zinc-blende GaAs [F-43m], Sn on Ga's site next to interstitial H, charge +1, spin 1/2, about C3v symmetry, nucleus: As with 1 H at 1.56 Å, 3 Ga at 2.48 Å and 1 Sn at 2.95 Å, 2.95 Å from the atom with the most spin
functional: r²SCAN on HSE06 geometries
remark: this charge is never the stable one; the isotropic part lacks core polarization; in a test radical the isotropic part was over 25% off the all-electron value
isotropic hyperfine coupling to arsenic-75: 430 MHz
⁷⁵As anisotropic HFCC (A∥ − A_iso)/2: -18.2 MHz

wurtzite GaN [P63mc], As on N's site next to interstitial H, charge 0, spin 1/2, about Cs symmetry, nucleus: As with 4 Ga at 2.27 to 2.30 Å, part of the defect, 3.21 Å from the atom with the most spin
functional: DFT-HSE06
remark: this charge is never the stable one; the isotropic part lacks core polarization; in a test radical the isotropic part was over 25% off the all-electron value
isotropic hyperfine coupling to arsenic-75: 6.79 MHz
⁷⁵As anisotropic HFCC (A∥ − A_iso)/2: 0.35 MHz